First-principles data

When 2,2,6,6-tetramethyl-3,5-heptanedione (enol) adsorbed on Ru(0001), with a quarter layer of O in hcp hollows (2×2) (adsorbed without dissociation, 0.57/nm²) is calculated with r²SCAN+rVV10, the net Bader charge on the adsorbate is 0.05 e and the work function change on adsorption is -1.15 eV.

When a cyclo[CCHCHCHCH] ring adsorbed on the Si-terminated TiSi2(111) surface (C54 structure) is calculated with rev-vdW-DF2 (remark: the surface itself rearranges), the net Bader charge on the adsorbate is -1.17 e, the work function change on adsorption (one adsorbate per 1.36 nm²) is -0.34 eV and the highest harmonic wavenumber of the adsorbate is 3137 cm-1.

We ran r²SCAN+rVV10 on WF6 bound to hydroxylated monoclinic HfO2(-111), areal OH densities: terminal 2.3/nm², bridging 2.3/nm² (adsorbed without dissociation, 0.76/nm²) and found that its net Bader charge on the adsorbate is -0.52 e and its vacuum level shift on adsorption is 0.53 eV.

When Ru(EtCp)2 adsorbed on bare Cu(111) (adsorbed without dissociation, 0.67/nm²) is calculated with r²SCAN+rVV10, the net Bader charge on the adsorbate is 0.02 e and the work function change on adsorption is -0.89 eV.

We ran r²SCAN+rVV10 on N2O adsorbed on bare cubic TaN(100), distorted (coverage 0.65 per nm², intact) (remark: the thin slab distorts; the surface is metastable, as it has a lower form; at best metastable, as a reacted form is lower in r2SCAN+rVV10) and found that its net Bader charge on the adsorbate is -1.71 e and its work function change on adsorption is 0.67 eV.

When SiMe4 adsorbed on TiN(111), with a full layer of NH in the places of the next N (adsorbed without dissociation, 1.08/nm²) is calculated with r²SCAN+rVV10 (remark: an idealized termination), the net Bader charge on the adsorbate is 0.00 e and the work function change on adsorption is 0.08 eV.

We ran r²SCAN+rVV10 on GaCl on α-cristobalite SiO2(101) with 4.9 single silanols per nm² (adsorbed without dissociation, 0.61/nm²) and found that its net Bader charge on the adsorbate is 0.03 e and its vacuum level shift on adsorption is 0.29 eV.

We ran r²SCAN+rVV10 on Ta(NMe2)5 adsorbed on chlorinated rutile TiO2(110), with 2.6 terminal Cl and 2.6 bridging Cl per nm² (adsorbed without dissociation, 0.87/nm²) (remark: the gap nearly closes, so it's sensitive to the cell and method) and found that its net Bader charge on the adsorbate is 0.65 e, its vacuum level shift on adsorption is -2.05 eV and its magnitude of the adsorbate's Hirshfeld spin moment is 0.65 μB.

We ran rev-vdW-DF2 on Rh(acac)(CO)2 adsorbed on Rh(111) precovered with 5.1 O per nm² (1.57 nm² cell, acac: acetylacetonate) and found that its net Bader charge on the adsorbate is -0.03 e, its work function change on adsorption is -0.66 eV and its highest harmonic wavenumber of the adsorbate is 3063 cm-1.

When Al(N(CH3)2)F(ads) on RhAl(110) (Al/Rh-terminated) is calculated with rev-vdW-DF2, the net Bader charge on the adsorbate is 0.35 e, the work function change on adsorption (one adsorbate per 1.01 nm²) is -0.14 eV and the highest harmonic wavenumber of the adsorbate is 2980 cm-1.

When COS(ads) on surface-fluorinated α-phase Al2O3(0001) with 15.3 bridging F per 100 Å² (adsorbed without dissociation, 0.73/nm²) is calculated with r²SCAN+rVV10, the net Bader charge on the adsorbate is 0.01 e and the vacuum level shift on adsorption is -0.04 eV.

We ran rev-vdW-DF2 on Co(iPr-dad) adsorbed on Co/Si-terminated CoSi(100) (iPr-dad: 1,4-diisopropyl-1,4-diazabutadiene) and found that its net Bader charge on the adsorbate is -1.05 e, its work function change on adsorption (one adsorbate per 1.56 nm²) is -0.77 eV and its highest harmonic wavenumber of the adsorbate is 3038 cm-1.

We ran rev-vdW-DF2 on the SiClI/HfSi(210) adsorption system (Si-terminated surface, crystal axes chosen so that b < c < a) and found that its net Bader charge on the adsorbate is -0.69 e, its work function change on adsorption (one adsorbate per 1.07 nm²) is 0.10 eV and its highest harmonic wavenumber of the adsorbate is 335 cm-1.

When Hf(NH2)Cl4 adsorbed on Hf/N-terminated HfN(100) is calculated with rev-vdW-DF2 (remark: the program warned about an electronic state), the net Bader charge on the adsorbate is -1.12 e, the work function change on adsorption (one adsorbate per 1.03 nm²) is 1.62 eV and the highest harmonic wavenumber of the adsorbate is 3418 cm-1.

We ran rev-vdW-DF2 on CH2CC adsorbed on Al-terminated RuAl(100) and found that its net Bader charge on the adsorbate is -2.57 e, its work function change on adsorption (one adsorbate per 1.07 nm²) is 0.55 eV and its highest harmonic wavenumber of the adsorbate is 3046 cm-1.

We ran rev-vdW-DF2 on CH3C(C)CH3 on Ir(111) and found that its net Bader charge on the adsorbate is -0.24 e, its work function change on adsorption (one adsorbate per 1.03 nm²) is -0.75 eV and its highest harmonic wavenumber of the adsorbate is 3003 cm-1.